According to scalar-relativistic ωB97M-V, a free pair of neutral titanium and barium atoms (lowest electronic state found, relative to the separated-atom limit) (remark: not checked against measurements) has a V(r = 1.3 Å) of 53.28 eV, a V(r = 1.4 Å) of 36.02 eV, a V(r = 1.5 Å) of 24.43 eV, a V(r = 1.6 Å) of 16.54 eV, a V(r = 1.8 Å) of 7.478 eV and a V(r = 2 Å) of 3.172 eV. At the PBEsol ΔSCF on r²SCAN geometries level, an O atom (bonded to 2 Ti at 1.88 to 2.13 Å and 2 Zr at 2.31 to 2.68 Å; 1.8 Å into the amorphous ZrO2 from the electrode's outer plane) in a stack of amorphous ZrO2 sandwiched between TiN(001) electrodes with 5.2 additional O atoms/nm² (remark: atoms' shifts narrowly missed their lab check; one small model of the interface; the shift's zero is unsure by a few tenths of an eV) shows an O 1s peak shift toward higher binding energy from the average position in a-ZrO2 at 3 to 5.5 Å from the metal surface of -0.59 eV, an initial-state O 1s binding-energy shift, referenced to the average in the a-ZrO2 at 3–5.5 Å from the metal of 0.16 eV and an electronic relaxation contribution to the O 1s BE shift vs. the average over oxygen atoms 3 to 5.5 Å from the metal in amorphous ZrO2 of -0.75 eV. At the r²SCAN level, an O atom (neighbours Zn at 1.93 Å (which has 3 O), Zn at 1.93 Å (4 O), Zn at 1.99 Å (4 O), Zn at 2.27 Å (4 O); 2.51 Å from the defect) at interstitial H (charge 0; as H on metal; nearest metals Zn at 1.7 Å, Zn at 1.9 Å, Ga at 2.9 Å, Zn at 3.6 Å and Ga at 3.7 Å) in amorphous gallium zinc oxide with an atomic Ga:Zn ratio of 1:2 (remark: a learned potential made the glass; the structure isn't a minimum in HSE06; this form is never the stable one in HSE06) shows an integrated s spin density within the atom's PAW sphere of 0.004 electrons and a p-electron spin moment of the atom within its PAW sphere of 0.111 electrons. At the r²SCAN level, the perfect 60° dislocation in InP (F-43m) (Burgers vector 1/2⟨110⟩, line along ⟨110⟩, glide plane (111), core structure: glide set, with a 5/7 ring and a single period, dipole array with cores 20 Å apart) (remark: not checked against measurements) shows a lower end of the bond-angle range at the P core of 83 degrees, a maximum bond angle at the P core of 136 degrees, a (ΔV/V_bulk)_min of the atomic Voronoi cells at the P core of -9.4 % and a max. ΔV/V_bulk of the atomic Voronoi cells at the P core of 8.2 %. At the rev-vdW-DF2 on r²SCAN+rVV10 geometries level, single Hf atom on freestanding pristine monolayer 1H-WS2 (remark: the same calculation in r2SCAN+rVV10 missed its lab check) shows a penetration transition-state energy vs. free atom of 1.23 eV. According to HSE, AuTe2Cl (Cmcm) (at the r2SCAN equilibrium geometry, lattice constants ordered a < c < b) (remark: without dispersion, so weakly bound layers or chains may lie too far apart; its Fermi surface is small, so slight doping could change this greatly) has a product of bulk resistivity and electron mean free path for current along a, with constant mean free path of 299 ×10⁻¹⁶ Ω m², a ρ₀λ product along b (constant mean free path approximation) of 8310 ×10⁻¹⁶ Ω m², a ρ₀λ product along c (constant mean free path approximation) of 506 ×10⁻¹⁶ Ω m² and a ρλ product (constant mean free path, from the direction-averaged conductivity) of 552 ×10⁻¹⁶ Ω m². At the GGA-PBEsol level, the band of the symmetric C-H stretch of CH3 bonded to C (3 modes per cell) at the reacting site after the step Si-H* + Hf(NEtMe)4 → Si-Hf(NEtMe)3* + HNEtMe on H–Si(111) (one Si–H bond per surface Si) (lateral cell size 1.2 nm²) (remark: the product may have lower forms) shows a d_avg of the bonds involved in the stretching mode of 1.103 Å. According to transition-state theory on ωB97M(2)//PBE0-D3(BJ), the gas-phase reaction Ta(NtBu)Et3 → Ta(NtBu)HEt2 + C2H4 (remark: not checked against measurements; the saddle lies below the separated products) has a log10(k∞/s⁻¹) at 200 °C of -0.5, a log10(k∞/s⁻¹) at 300 °C of 1.8 and a log10(k∞/s⁻¹) at 400 °C of 3.5. At the LAK on r²SCAN geometries level, an O atom (bonded to 2 Ga and 2 Zn; 2.49 Å from the defect) at an O vacancy holding one H (charge +1; as H on metal; the missing O was bonded to 2 Ga and 2 Zn; nearest metals Ga at 1.8 Å, Ga at 2.3 Å, Zn at 2.3 Å, Zn at 2.5 Å and Zn at 3.2 Å) in amorphous oxide with a metal composition of In:Ga:Zn = 1:3:6 (remark: such values missed their lab check; a learned potential made the glass) shows a ¹⁷O quadrupolar coupling constant C_Q of -2.57 MHz. According to ωB97M-V/SMD//B3LYP-D4 with 12 explicit outer waters, the aqueous equilibrium [Cu(H2O)6]²⁺ + H2PO4⁻ ⇌ [Cu(H2PO4)(H2O)4]⁺ + 2 H2O (ligand, in any protonation state: phosphate) (remark: this method missed its lab check; the method's mean absolute error on like measurements is 1.8 log units) has a decadic logarithm of the complexation constant at 25 °C of 0.7 and a standard-state reaction Gibbs free energy (25 °C) of -3.7 kJ/mol. According to ωB97M-V without VV10//ωB97X-D3(BJ), gaseous ZnEt2(NMe3) (name: diethyl(trimethylamine)zinc) has a total dipole moment of 4.03 D. According to transition-state theory on r²SCAN+rVV10 (no better than guessing on published processes), the initial uptake of HfCl4 after the inhibitor 3-hexyne (100 Pa; a layer with a one-molecule gap in each cell wherever it stays) on clean Pt(111) surface versus an a-SiO2 surface with 4.1 OH groups per nm² (partial pressure of the precursor: 10 Pa) (remark: this method missed its lab check on sticking probabilities; first steps on ideal surfaces, not a film's selectivity; one patch of a glass that a learned potential made; the slab has a lower form; this approach missed its lab check on selectivity; uptake on Pt(111) may be too low) has a lg of the substrate-to-substrate uptake rate ratio, Pt(111) divided by SiO2, T = 150 °C of 0.0. According to LAK on r²SCAN geometries, an H atom (of a hydroxyl; nearest O at 1.008 and 1.52 Å; its O has Ga at 1.85 Å (which has 4 O), Zn at 1.95 Å (4 O)) at interstitial H (charge -1; as a hydroxyl; nearest metals Zn at 2.4 Å, Ga at 2.5 Å, Zn at 2.6 Å, Ga at 2.7 Å and Zn at 2.7 Å) in amorphous oxide with a metal composition of In:Ga:Zn = 1:2:1 (remark: such values missed their lab check, which had only other elements; a learned potential made the glass; it may ionize in a larger cell; metals trap two of the electrons, and in HSE06 such forms are almost never as stable as charge +1) has a ²H quadrupole coupling C_Q (eQV_zz/h) of 0.170 MHz and an asymmetry η_Q of the quadrupole coupling tensor of 0.10. At the GGA-PBEsol level, Ir self-diffusion along the coincidence interface of Ir(111) with N-terminated TiN(111) (matched at 16:13 surface cells, rotated by 13.9°, TiN strained by 0.8% and 0.8%) (remark: the same calculation in r2SCAN missed its lab check; an idealized interface) shows an energy required to form an Ir vacancy of 0.94 eV and an Ir self-interstitial formation energy of -0.25 eV. According to r²SCAN-D4//ωB97X-D3(BJ), the gas-phase dissociative ionization e⁻ + SiMe3(CH2tBu) → SiMe2(CH2tBu)⁺ + CH3 + 2 e⁻ (remark: not checked against measurements) has a thermochemical reaction threshold ΔE(0 K) of 9.54 eV. According to ωB97M-V//ωB97X-D3(BJ), the formation of the RhI⁺/I⁻ ion pair in electron collisions with free RhI2 molecules (remark: not checked against measurements; a ground state's spin is unsure) has a thermochemical reaction threshold ΔE(0 K) of 7.11 eV.